Computed values

- Cr3Ta4C7 [R3]: HSE03 density of states within about 0.4 eV of the Fermi energy 0.134 states/eV per atom, spin polarization ratio near the Fermi energy -36.78 %, maximum site-projected spin moment 2.542 μB
- Ni5Pt6Si [Cmmm]: DFT (PBEsol) magnetic moment per atom 0.32 μB/atom
- Y3GeTe2 [Immm], (100) surface, film thickness 8.4 Å: DFT (PBEsol) density of states within about 0.2 eV of the Fermi energy 0.504 states/eV per atom
- Ti2Cr2C3 [C2/m], (001) surface, 14.4 Å film: DFT (r2SCAN) (remark: doubtful: the cells may be in different spin or electronic states, so their differences needn't come from the stated change) density of states within about 0.2 eV of the Fermi energy 0.399 states/eV per atom
- GaNb6Ti [Amm2], Ti-site Mo, site fraction 1/4: hybrid DFT (HSE06) substitution energy 0.11 eV
- Sc2IrAl [P4/mmm], (110) surface, 7.0 Å film: DFT (PBEsol) work function φ 4.07 eV
- MnSc6As2 [P-62m], (10-10) surface, film thickness 18.7 Å: hybrid DFT (HSE06) calculated band gap 0.00 eV
- dimagnesium silicide [P4/nmm], (100) surface, film thickness 8.3 Å: r²SCAN+rVV10 (remark: doubtful: it includes the strain energy of another functional's geometry) surface energy per unit area 0.88 J/m²